Simulation summary

r²SCAN run on GdCuSi (space group P63/mmc), 155Gd Mössbauer effect finished: gadolinium isomer shift δ_IS (rel. to source in SmPd3 matrix) = 0.48 mm/s, Gd quadrupole coupling constant = -1.37 mm/s, electric field gradient V_zz at Gd = -3.12 ×10²¹ V/m², η of the EFG at Gd = 0.00